With DFT-LDA, we obtain for tetragonal V4Al3 in I4/mmm a theoretical energy gap of 0.00 eV.
Calculations on orthorhombic CdHg2Te3 in Cmc21 with HSEsol yield an atomic volume of 34.0 Å³/atom.
With GGA-PBEsol, we obtain for a neutral O monovacancy (site 2 of 2) in orthorhombic La4Cu3S4O4 in Fmm2 (30-atom supercell, elemental reference states) (remark: doubtful: it relaxed to a cell whose proportions differ from the given one's by over 8%) an energy of formation of 3.23 eV.
With rVV10, we obtain for a 2D sheet of monoclinic W4SnS10 in Cm (layer number N = 1) a cleavage energy E_cl of 0.43 J m-2.
Calculations on a 2D sheet of monoclinic Sn2PtS6 in C2/m (N = 2 layers) with GAM yield a m_h* (harmonic average over directions) of 0.588 m0.
With GGA-PBEsol, we obtain for the (10-10) surface of hexagonal Pt3Pd in P63/mmc (t_film = 9.4 Å) a work function φ of 5.54 eV.
Calculations on Ti2NbIn in P4/mmm with GGA-PBEsol yield a C13 of 89.29 GPa, a C33 of 167.2 GPa, a C44 of 70.46 GPa, a Poisson's ratio (Voigt–Reuss–Hill average) of 0.304, a longitudinal sound speed in the polycrystalline material of 5.226 km/s and a transverse sound velocity v_t of the polycrystalline aggregate of 2.773 km/s.
Calculations on a neutral Ru-on-As antisite in monoclinic RuAsP in P2/m (24-atom supercell) with HSE yield a theoretical widest gap in the density of states around E_F of 0.320 eV, a theoretical energy gap between occupied and unoccupied states of 0.320 eV, a total magnetic moment per cell of 1 μB and a largest on-site spin moment of 1.019 μB. Measurements on undoped RuAsP (phase not stated) find a band gap of 0.8 eV.